DFT results

PBEsol on r²SCAN geometries gives Ru on the Si site in Si2 W1 [I4/mmm] (remark: not checked against measurements; may not be converged with the cell's size) a solution energy (against bulk Ru and bulk Si) of 3.24 eV.